Computed values

K$_2$NaI$_3$ (Immm), neutral V$_{\mathrm{Na}}$ defect, 30-atom supercell, elemental reference states by TM (remark: doubtful: it includes the strain energy of another functional's geometry) => formation enthalpy 3.70 eV
Zn$_6$SSe$_2$Te$_3$ (Cm), neutral Zn$_{\mathrm{i}}$ defect, 24-atom supercell, elemental reference states by DFT (r2SCAN) => formation enthalpy 2.27 eV
In$_3$S$_4$ (P$\bar{1}$), neutral B$_{\mathrm{i}}$ defect, indium-rich, 35 atoms/cell by r2SCAN+D3(BJ) => formation enthalpy 1.48 eV
ilmenite CdSnO3 (R-3), neutral Cd-on-Sn antisite, 40-atom cell, from the pure elements by AM05 (remark: doubtful: it includes the strain energy of another functional's geometry) => formation enthalpy 5.38 eV
RhPdCuIn (F$\bar{4}$3m), neutral V$_{\mathrm{In}}$ defect, 32-atom supercell, elemental reference states by DFT-PBEsol (remark: doubtful) => formation enthalpy 3.69 eV
LaIrAuAl$_5$ (Imm2), neutral V$_{\mathrm{Ir}}$ defect, 32-atom supercell, elemental reference states by PET-OMAD-S (machine-learned potential) => formation enthalpy 2.82 eV
RuIrCo (I4mm), neutral Ru-on-Ir antisite, 27-atom cell, from the pure elements by PET-OMat-S (machine-learned potential) => formation enthalpy 0.22 eV
Sc7P3 (P63mc), neutral Sc vacancy (site 1 of 3), 40-atom cell, Sc-rich by DFT (r2SCAN) => formation enthalpy 2.69 eV